DFT results

According to RPBE, a Ge dangling bond (backed by three O) near the interface of GeO2 on Ge(110) (2.0 Å into the amorphous GeO2 from interface 2, total charge 0, reaction: Ge• + H2 → Ge-H + H) (remark: one path at one site in one model; an end point may not be fully relaxed; not checked against measurements) has an EIS − E(DB⁰) − E(H₂, gas) of 0.20 eV, a saddle-point energy relative to the neutral dangling bond and H₂ at infinite separation of 1.72 eV and a reaction energy from isolated reactants to isolated products of 1.55 eV.